Calculations on La5Te5S2 in C2/m with r2SCAN+rVV10 yield a spectral bandwidth of optical hyperbolicity of 0.14 eV, a chroma in the L*a*b* color space of 7, a lightness L* of 59, a red–green coordinate a* of -1, a CIE b* of -7 and a lowest plasma energy Ep over electric-field directions of 0.96 eV.